According to r2SCAN ΔSCF on r2SCAN+rVV10 geometries, a surface Ru atom (bonded to 6 Al and 4 Ru, and to N and Hf of the adsorbate; 0.2 Å above the adsorbate-free surface's top heavy atom) beside intact adsorbed HfCp(NMe2)3 on clean RuAl(110) slab (adsorption density 1.00 nm⁻²) (remark: its lab check passed, but had no case like this; partly dissociated, with a bond stretched by over 18%; at best metastable, as a reacted form is lower) has a core-level Ru 3d5/2 binding-energy shift (relative to the substrate's own line) of 0.30 eV, an initial-state part of the Ru 3d5/2 shift (relative to the substrate's own line) of 0.32 eV and a final-state (screening) part of the Ru 3d5/2 shift (relative to the substrate's own line) of -0.02 eV.